compound; symmetry; case; method; density of states within about 0.2 eV of the Fermi level [states/eV per atom]
trigonal Hg3Se2Te; P-3m1; on the lattice of Pb3Se2Te; MS2; 0.626